Calculated properties

Within DFT-r2SCAN, YMg12 (I4/mmm) is found to have a hyperbolic window width of 0.00 eV and a mean imaginary dielectric constant ε₂ due to interband transitions at wavelengths of 800 to 2500 nm of 63.
Sc3Zn (Immm) was studied in DFT-r2SCAN, where its hyperbolic window width equals 0.00 eV and its mean imaginary dielectric constant ε₂ due to interband transitions at wavelengths of 800 to 2500 nm equals 31.
Within DFT-r2SCAN, La$_{2}$Pd$_{3}$Al$_{4}$Ge (P$\bar{4}$m2, #115) is found to have a hyperbolic window width of 0.00 eV and a mean imaginary dielectric constant ε₂ due to interband transitions at wavelengths of 800 to 2500 nm of 39.
Within DFT-r2SCAN, Cu$_{2}$ZnSi (R$\bar{3}$m, #166) is found to have a hyperbolic window width of 0.00 eV and a mean imaginary dielectric constant ε₂ due to interband transitions at wavelengths of 800 to 2500 nm of 57.